| Compound | Space group | System | Theory | Remark | Result |
|---|---|---|---|---|---|
| CaCu2Ge2 | I4/mmm | - | optB88-vdW | - | density of states within about 0.2 eV of the Fermi level 0.305 states/eV per atom |
| Ga2Zr3Ti | Fmm2 | in the HfZr3Ga2 lattice | LDA | - | density of states within about 0.2 eV of the Fermi level 1.163 states/eV per atom |
| Ni2LuSi2 | I4/mmm | - | OFR2 | - | density of states within about 0.2 eV of the Fermi level 0.601 states/eV per atom |
| AgPtRhNb | I-4m2 | - | PBEsol | - | density of states within about 0.2 eV of the Fermi level 0.422 states/eV per atom; mean Fermi velocity 5.576 10⁵ m/s; shear modulus (Hill average) 96.50 GPa; Young's modulus (Hill average) 255.1 GPa; elastic constant C11 304.4 GPa; elastic constant C12 197.7 GPa |
| Ag2CuSbTe4 | I-42m | +2% uniaxial strain along [100] | mBEEF | - | density of states within about 0.2 eV of the Fermi level 0.378 states/eV per atom |
| TlNb8 | Fmmm | - | r²SCAN+D3(BJ) | - | density of states within about 0.2 eV of the Fermi level 0.887 states/eV per atom |
| ZnRu2Ce2 | Immm | - | PBEsol | - | density of states within about 0.2 eV of the Fermi level 1.355 states/eV per atom |
| HgNaRbF6 | P312 | - | WC | doubtful: a missing or small moment may come from starting with too little spin, or none | density of states within about 0.2 eV of the Fermi level 1.225 states/eV per atom |
| AlCuCo | I4mm | [110] axis strained uniaxially by -2.4% | BEEF-vdW | - | density of states within about 0.2 eV of the Fermi level 0.526 states/eV per atom; mean Fermi velocity 3.737 10⁵ m/s; Drude plasma energy (mean over directions) 4.449 eV; resistivity times mean free path, ρλ (mean over directions) 11.50 10⁻¹⁶ Ω m²; energy relative to the unstrained cell 3.920 meV/atom; uniaxial stress, positive in tension -4.148 GPa |
| V3TaCN | Imm2 | - | AM05 | - | density of states within about 0.2 eV of the Fermi level 0.778 states/eV per atom |
| Mo2V4N3 | C2 | - | r2SCAN | - | density of states within about 0.2 eV of the Fermi level 0.772 states/eV per atom; shear modulus (Hill average) 137.7 GPa; Young's modulus (Hill average) 357.5 GPa; Poisson's ratio (Hill average) 0.298; longitudinal speed of sound in a polycrystal 8.069 km/s; transverse speed of sound in a polycrystal 4.328 km/s |
| MnPt8 | I4/mmm | +6.75% shear strain between [100] and [001] | HISS | - | density of states within about 0.2 eV of the Fermi level 0.427 states/eV per atom; spin polarisation near the Fermi level -11.41 %; largest spin moment on one atom 4.380 μB |
| Al2Ga3N2Sb3 | I-4m2 | - | r2SCAN | - | density of states within about 0.2 eV of the Fermi level 0.280 states/eV per atom |
| Ga2ScLa | P4/mmm | [001] axis strained uniaxially by +1% | optB88-vdW | - | density of states within about 0.2 eV of the Fermi level 0.626 states/eV per atom; mean Fermi velocity 3.651 10⁵ m/s; energy relative to the unstrained cell 0.549 meV/atom; uniaxial stress, positive in tension 0.751 GPa |
| Au3In | Pmmn | at 9 GPa | HSE06 | - | density of states within about 0.2 eV of the Fermi level 0.231 states/eV per atom |
| Sn2ZnPbSb4 | I-4 | P = 4.5 GPa | r2SCAN | - | density of states within about 0.2 eV of the Fermi level 0.457 states/eV per atom |
| Zn2MnBa2As2O2 | I4/mmm | - | r2SCAN | - | density of states within about 0.2 eV of the Fermi level 0.052 states/eV per atom; spin polarisation near the Fermi level 44.07 %; largest spin moment on one atom 4.176 μB |
| Heusler GaFe2Mn | - | - | PBEsol | not the ground state | density of states within about 0.2 eV of the Fermi level 0.428 states/eV per atom; mean Fermi velocity 1.651 10⁵ m/s; spin polarisation near the Fermi level 75.79 %; largest spin moment on one atom 2.338 μB |
| PbSn2Si5 | P-42m | [001] axis strained uniaxially by -2.25% | r²SCAN+SOC | - | density of states within about 0.2 eV of the Fermi level 0.012 states/eV per atom; energy relative to the unstrained cell 3.269 meV/atom; uniaxial stress, positive in tension -1.758 GPa |
| MgV5 | Cmmm | - | PBEsol | - | density of states within about 0.2 eV of the Fermi level 1.005 states/eV per atom |
| NiAs-type ScTe | P63/mmc | - | LDA | - | density of states within about 0.2 eV of the Fermi level 0.750 states/eV per atom; mean Fermi velocity 3.488 10⁵ m/s |
| CaMg2Pt3 | P4/mmm | on the lattice of CaMg2Au3 | r2SCAN | - | density of states within about 0.2 eV of the Fermi level 0.379 states/eV per atom |
| Al3CuNiCo | P3m1 | - | WC | - | density of states within about 0.2 eV of the Fermi level 0.417 states/eV per atom |
| Pd5Mg | Cmmm | P = 4.5 GPa | TASK | - | density of states within about 0.2 eV of the Fermi level 0.895 states/eV per atom |